DFT results

ScInGaN3 in P3m1, (11-20) surface, 4.8 Å film | PBEsol | work function 4.6 eV
SnZnTeSe in R3m, #160, sheet, 2-layer-thick film | LDA (remark: doubtful) | work function 3.9 eV